Simulation summary

Task: estimate the r2SCAN+rVV10 result for the (1 0 0) facet of antifluorite potassium hexachlorostannate(IV) (remark: perhaps lowered by a distortion).
Answer: γ_surf 0.26 J/m2

Task: estimate the DFT (r2SCAN) result for TbNi2Sb2 (space group P4/nmm).
Answer: E_f -0.61 eV/atom